Zr$_{3}$WN$_{4}$ (space group #25) | TM | D(E) averaged from about 0.2 eV below to about 0.2 eV above E$_{F}$ 0.390 states/eV per atom